SiO2 film on (11-20)-oriented 4H-SiC, C atom (bonded to 1 H at 1.09 Å and 3 Si at 1.86 to 1.90 Å; bonded to the added H; 2.2 Å into the 4H-SiC from the interface) at a Si vacancy with added 2 H (charge 0; 2.1 Å into the 4H-SiC from the interface) in a stack / HSE (remark: one small model of the interface) / q_C (IAO, ground state): -1.00 e